DFT results

| compound | case | functional | remark | mean Born effective charge of Sr along a [e] | mean Born effective charge of Sr along b [e] | mean Born effective charge of Sr along c [e] | mean Born effective charge of Zr along a [e] | mean Born effective charge of Zr along b [e] | mean Born effective charge of Zr along c [e] |
|---|---|---|---|---|---|---|---|---|---|
| SrZrO3 in the perovskite structure with 1 Y and 1 F substituting for Zr and O, respectively, per 8 f.u. | lowest-energy configuration found, zero stress, space group P1, pseudocubic axes with a ≤ b ≤ c | PBEsol on r2SCAN+rVV10 geometries | not checked against measurements | 2.47 | 2.49 | 2.49 | 5.69 | 5.84 | 5.80 |